First-principles data

With transition-state theory on optB88-vdW//r2SCAN+rVV10 (no better than guessing on published processes), we obtain for the initial uptake of HfCl4 after the inhibitor isopropanol (100 Pa; a full layer wherever it stays) on bare W(110) surface relative to amorphous SiO₂ with 4.1 OH nm⁻² (gas-phase precursor at a pressure of 10 Pa) (remark: r2SCAN+rVV10 missed its lab check on sticking probabilities; first steps on ideal surfaces, not a film's selectivity; one patch of a glass that a learned potential made; the slab has a lower form; this approach missed its lab check on selectivity; uptake on SiO2 is rough; uptake on W(110) is rough) a log10[uptake rate on W(110) / uptake rate on SiO₂] at 150 °C of -12.2.